Within RPBE//r2SCAN+rVV10, Ge(111), H-capped at every top Ge atom, with I in place of 2.4 H per nm² (1.25 nm² surface cell) (remark: r2SCAN+rVV10 missed its lab check on level shifts) is found to have a shift of the vacuum level from the unmodified surface, relative to the potential deep in the slab of 0.59 eV.
the aqueous species Sb(HO2)3(OH)3⁻ (octahedral, singlet, ligand bound by 3 O, protonated at O ×3; ligand, in any protonation state: peroxide) was studied in B3LYP-D4/C-PCM with no outer waters, where its highest normal-mode frequency (harmonic) equals 3774 cm-1.